At the r2SCAN level, InGa4P4As (Cm) shows a ΔHf of -0.47 eV atom⁻¹.
At the PET-OMat-S (machine-learned potential) level, Ba3CaZn4Sn4 (C2/m) shows a ΔHf of -0.50 eV atom⁻¹.
According to r2SCAN, ZnCdHg6S4Te2Se2 (Cm) has a ΔHf of -0.31 eV atom⁻¹.
According to optB88-vdW, Y3Pd2Sn3 (P-62m) (remark: doubtful: it includes the strain energy of another functional's geometry) has a ΔHf of -0.80 eV atom⁻¹.
At the PBEsol level, Cd2MgZnO4 (P1) shows a ΔHf of -1.51 eV atom⁻¹.
According to r2SCAN+rVV10, Ca4PbTe5 (I4/mmm) has a ΔHf of -1.63 eV atom⁻¹.
At the SevenNet-0 (machine-learned potential) level, AgIn12Bi6 (R-3) (remark: doubtful: it relaxed to a cell whose proportions differ from the given one's by over 8%) shows a ΔHf of 0.02 eV atom⁻¹.
According to r2SCAN, Sc4AgZn5 (P4/mmm) has a ΔHf of -0.34 eV atom⁻¹.
At the PET-OMAD-S (machine-learned potential) level, Cs2LiIrBr6 (P-3m1) shows a ΔHf of -1.31 eV atom⁻¹.
At the r2SCAN+SOC level, Zr3S (I-4) (remark: doubtful: it includes the strain energy of another functional's geometry) shows a ΔHf of -0.90 eV atom⁻¹.
In the lab, AuAl (β) shows a formation enthalpy of -77.4 kJ/mol. At the PBEsol level, AuAl (I4/mcm) shows a ΔHf of -0.30 eV atom⁻¹.
According to HSE06, La2PtCuGe4 (Amm2) (remark: doubtful: it includes the strain energy of another functional's geometry) has a ΔHf of -0.88 eV atom⁻¹.
Experimentally, AuCu (AuCu I, P4/mmm) has a formation enthalpy of -17.9 kJ/mol (298 K). According to rev-vdW-DF2, AuCu (I4_1/amd) (remark: doubtful: it includes the strain energy of another functional's geometry) has a ΔHf of -0.04 eV atom⁻¹.
According to PBEsol, YNi2Ga (P63/mmc) has a ΔHf of -0.57 eV atom⁻¹.
According to r2SCAN+D3(BJ)-ATM, Sc2TaBC (C2) has a ΔHf of -0.54 eV atom⁻¹.
According to HSE06, FePd2Ni6 (C2/m) (remark: doubtful: it includes the strain energy of another functional's geometry) has a ΔHf of -0.18 eV atom⁻¹.
According to SevenNet-l3i5+D3(BJ) (machine-learned potential), a nanosheet of WMoS2Se2 (C2/m) (thickness 1 layer) has a ΔHf of -0.70 eV atom⁻¹.
At the PBEsol level, Ta4Rh5 (I4/mmm) shows a ΔHf of -0.50 eV atom⁻¹.
According to HSE06, Sc2Mn2Ga2C (C2/m) (remark: doubtful: it includes the strain energy of another functional's geometry) has a ΔHf of 0.03 eV atom⁻¹.
At the PET-OMAD-S (machine-learned potential) level, Mg3RhCu2 (P4/mmm) shows a ΔHf of -0.20 eV atom⁻¹.
According to mBEEF, TiAlPt10P2 (I4/mmm) has a ΔHf of -0.75 eV atom⁻¹.
According to LDA, Na3PS4 (Pmn21) (remark: doubtful: it includes the strain energy of another functional's geometry) has a ΔHf of -0.90 eV atom⁻¹.
At the HSE06 level, a nanosheet of Sn2Te2Se (R-3m) (thickness 1 layer) (remark: doubtful: it includes the strain energy of another functional's geometry) shows a ΔHf of -0.24 eV atom⁻¹.
According to optB88-vdW, Pd6Ag5Bi (Cmmm) (remark: doubtful: it includes the strain energy of another functional's geometry) has a ΔHf of -0.05 eV atom⁻¹.
At the r2SCAN+SOC level, Ti2NbSb (P4/mmm) shows a ΔHf of -0.40 eV atom⁻¹.
According to PBEsol, Rb2PdBr2ClI (Amm2) has a ΔHf of -1.29 eV atom⁻¹.
At the LDA level, LaYAl2 (P4/mmm) (remark: doubtful: it includes the strain energy of another functional's geometry) shows a ΔHf of -0.39 eV atom⁻¹.
At the vdW-DF2 level, Cd4PdPtCu6 (R-3m) (remark: doubtful: it includes the strain energy of another functional's geometry) shows a ΔHf of -0.05 eV atom⁻¹.
According to optB86b-vdW, MnPdNi6 (P-6m2) (remark: doubtful: it includes the strain energy of another functional's geometry) has a ΔHf of 0.00 eV atom⁻¹.
At the HSE06 level, Ag2SiS3 (P2_1/c) shows a ΔHf of -0.48 eV atom⁻¹.
According to r2SCAN, La3IrIn3Sn2 (P-62m) has a ΔHf of -0.81 eV atom⁻¹.
At the HSE06 level, Ga5P4As (I-4m2) shows a ΔHf of -0.50 eV atom⁻¹.